First-principles data

C8H8Br2N2OSTe (No. 2)
functional: r²SCAN+rVV10
hole mass m_h at 10° off the b-axis: 0.58 m₀
m_h* (10° from a): 2.2 m₀

C20H20I2N8 (P-1)
functional: r²SCAN+rVV10
m_h* (30° from a): 5.8 m₀
hole mass along an axis tilted 15° from [10−1]: 15 m₀
hole mass 16° off the (010) normal: 28 m₀

Tl3Zn2PdF9 (P-3m1)
functional: DFT-r2SCAN
ab-plane hole mass: 1.6 m₀
hole mass parallel to the c-axis: 2.0 m₀

CoNa2O4Pb (No. 82)
functional: r²SCAN+U
ab-plane hole mass: 2.2 m₀
hole mass parallel to the c-axis: 27 m₀

Fr2H2Po (No. 15)
functional: r²SCAN+rVV10
hole mass along an axis tilted 13° from [10−1]: 2.0 m₀
hole effective mass along [010]: 2.5 m₀
hole mass along an axis tilted 14° from [101]: 2.6 m₀

HfSeS (P21/m)
functional: r²SCAN+rVV10
hole mass parallel to the c-axis: 0.40 m₀
hole effective mass along [010]: 0.65 m₀
hole effective mass along a: 1.2 m₀

Ba2F2Fe2OSe2 (No. 139)
functional: DFT-r2SCAN
ab-plane hole mass: 4.4 m₀

HoI6InTl2 (No. 146)
functional: r²SCAN+rVV10
ab-plane hole mass: 0.66 m₀
hole mass parallel to the c-axis: 2.4 m₀

Rb2YbBr4 (I4/mmm)
functional: r²SCAN+rVV10
ab-plane hole mass: 43 m₀

Al2SbSe4 (No. 126)
functional: r²SCAN+rVV10
ab-plane hole mass: 2.4 m₀
hole mass parallel to the c-axis: 2.2 m₀

Br2I4Rb2Te (No. 12)
functional: r²SCAN+rVV10
hole effective mass along [010]: 0.94 m₀
m_h at 5° to [001]: 1.4 m₀
effective mass of holes at 5° to the bc-plane normal: 9.1 m₀

Br2HfS2 (No. 2)
functional: r²SCAN+rVV10
hole mass along an axis tilted 21° from [1−11]: 1.1 m₀
m_h* (17° from a): 2.1 m₀
hole mass along an axis tilted 9° from [1−1−1]: 13 m₀